Within r2SCAN+rVV10, the ligand transfer F* + AlCl(CH3)2 → Cl* + AlF(CH3)2, which hands Cl to a top Hf atom (originally bonded to 5 F and 3 O; already with 1 Cl in place of as many F) on fluorine-terminated m-HfO2(-111) with a F surface density of 18.3 nm⁻² (1.31 nm² cell) (remark: the starting surface has a lower form; the surface is metastable, as it has a lower form) is found to have a TS Bader partial charge on the reacting Hf atom of 2.75 e, a TS Bader partial charge on the reacting F atom of -0.84 e, a TS Bader partial charge on the reacting Al atom of 2.44 e and a TS Bader partial charge on the reacting Cl atom of -0.66 e.
Within r2SCAN+rVV10, the etch step (*O)2HfF2 + HF(g) → (*O)HfF3 + *OH (HF breaking the Hf-O back bond; once the site has reacted with 1 HF; Hf in place of the reacting Si atom; the site also has a dative bond to *OH) on SiO2(101) surface in the α-cristobalite phase with a silanol number of 4.9 OH/nm² (single silanols) (1.63 nm² cell) (remark: the saddle covers only part of the step; charges from the smooth valence density) is found to have a net atomic charge of the reacting Hf in the TS from Bader analysis of 2.74 e, a net atomic charge of the reacting O in the TS from Bader analysis of -1.47 e, a net atomic charge of the reacting F in the TS from Bader analysis of -0.75 e and a net atomic charge of the reacting H in the TS from Bader analysis of 0.70 e.
Within r2SCAN+rVV10, the reaction HfCp(NMe2)3 → Hf(C5H5)(NMe2)2* + NMe2* (HfCp(NMe2)3 = (cyclopentadienyl)tris(dimethylamido)hafnium) at a full inhibitor layer of methanesulfonic acid (bound by MeSO3H → CH3SO3* + ½ H2; 5.4 per nm²), less one molecule per cell, on clean Cu(111) surface (1.48 nm² cell) (remark: an unconfirmed saddle; the inhibitors move aside, over an unknown barrier; the reference layer relaxed to a lower form) is found to have a partial charge of the reacting Hf atom at the transition state from Bader analysis of 2.42 e and a partial charge of the reacting N atom at the transition state from Bader analysis of -1.16 e.
The ligand transfer F* + SiHCl(CH3)2 → Cl* + SiHF(CH3)2, which hands Cl to a top Hf atom (originally bonded to 6 F) on HfF4(100) slab (1.52 nm² cell) was studied in r2SCAN+rVV10, where its TS Bader partial charge on the reacting Hf atom equals 2.89 e, its TS Bader partial charge on the reacting F atom equals -0.79 e, its TS Bader partial charge on the reacting Si atom equals 2.87 e and its TS Bader partial charge on the reacting Cl atom equals -0.64 e.